clean Si(001)-(2×1) surface, band of the C-Si stretch of SiH bonded to C and two Cl (mixed with the skeletal bend at C bonded to four Si; one mode per cell) at the reacting site after the step SiH2Cl2(g) → SiHCl2* + H* (at the two atoms of one dimer (bare Si and bare C)), simulation cell of 2.4 nm²; rev-vdW-DF2 (remark: not checked against measurements; the product may have lower forms); absolute IR intensity A per cell (E-field perpendicular to the surface) 13 km/mol
a-SiO2 surface at a coverage of 4.1 OH/nm², band of the Si-I stretch of I bonded to Si (mixed with the skeletal bend at SiH2 bonded to I and O; one mode per cell) at the reacting site after the step O-H* + SiH2I2 → O-SiH2I* + HI, simulation cell of 1.5 nm²; rev-vdW-DF2 (remark: not checked against measurements; one small patch, and a learned potential made the glass; the product may have lower forms; less sure, as it couples to atoms that were held); absolute IR intensity A per cell (E-field perpendicular to the surface) 0.5 km/mol